K2NbCl2Br4 in #12, (001) surface plane, d_slab = 17.7 Å by DFT-LDA → density of states within about 0.2 eV of the Fermi level 1.090 states/eV per atom
CoNiW2P4 in #164, V_Ni^0, 32-atom simulation cell by PBEsol+DMFT → largest lasting moment of a d shell in the paramagnet 0.100 μB, largest instantaneous moment of a d shell 1.312 μB
Hf2TiRh3 in #123, (110) surface plane, d_slab = 8.7 Å by DFT (PBEsol) → density of states within about 0.2 eV of the Fermi level 0.762 states/eV per atom
Nb3MoAl2C2 in #156 by PET-OMat-S (machine-learned potential) → volume 14.5 Å³/atom
β-BiTaO4, Ni_Bi (site 2 of 2), 12.5% Ni doping by LDA+U → net spin moment of the cell 1 μB, largest spin moment on one atom 0.798 μB
InGa3Te2Se2 in #8, two-dimensional crystal, 1-layer-thick film by r2SCAN+D3(BJ) → formation energy -0.43 eV/atom
Li2ZrO3 in #65, (010) surface plane, d_slab = 9.5 Å by MACE-MPA-0 (machine-learned potential) → surface energy 0.55 J/m2
GdSi in #62, (010) surface plane, d_slab = 7.7 Å by DFT (PBEsol) → surface energy 1.27 J/m2